Calculated properties

DD-r2SCANH gives KNaBeGeCl6 (space group #146) ((0001)-plane biaxial strain: -1%) a calculated minimum direct band gap of 7.223 eV.